{"formula": "an extra Au atom in amorphous Cu50Zr50", "case": "relaxed from the largest voids, mean over sites", "xc": "RPBE on r2SCAN geometries", "remark": "not checked against measurements; a learned potential made the glass", "formation energy in the Au-rich limit (bulk Au reference) [eV]": -0.64}
{"formula": "N6Ta5", "sg": "P63/mcm", "case": "interstitial cobalt", "xc": "DFT (r2SCAN)", "remark": "not checked against measurements; the ideal crystal is unstable in this method", "Co defect formation energy (reference: elemental bulk Co) [eV]": 2.28}
{"formula": "RuSi", "sg": "Pm-3m", "case": "vanadium replacing ruthenium", "xc": "DFT (r2SCAN)", "remark": "not checked against measurements; the lone guest isn't fully relaxed", "V impurity formation energy, referenced to bulk V and bulk Ru [eV]": 1.02}
{"formula": "an extra Sc atom in organosilicate glass (SiCOH) with two methyl groups to three Si", "case": "charge +1, Fermi level at mid-gap, mean over cells' lowest sites", "xc": "r2SCAN+rVV10 on r2SCAN geometries", "remark": "not checked against measurements; the glass is a bond-switching model", "formation energy in the Sc-rich limit (bulk Sc reference) [eV]": -0.54, "incorporation energy relative to an isolated Sc atom [eV]": -4.74}